| formula | system | method | remark | log10 of the reactive uptake coefficient at 300 °C, excluding site blocking by the layer |
|---|---|---|---|---|
| the reaction CH3OH* → CH2OH* + H* on Ru(10-15) precovered with 8.9 O per nm² | 1.35 nm² cell | harmonic transition-state theory on RPBE//rev-vdW-DF2 | the layer rearranges into a higher form than its reference, and a lower one may exist; the search may have missed a lower arrangement of the layer; any barrier to entering the layer is left out | -9.5 |
| (CH3)2NNH2* → CH3N(CH2)NH2* + H* on Mo(110) precovered with 5.3 I/nm² | supercell area of 1.12 nm² | harmonic transition-state theory on optB88-vdW//rev-vdW-DF2 | the same calculation in rev-vdW-DF2 missed its lab check on clean surfaces' barriers; the barrier may be too high, as the path starts above the reactants' lowest state; any barrier to entering the layer is left out; may be too fast, as any rise to the separated fragments isn't counted | -4.6 |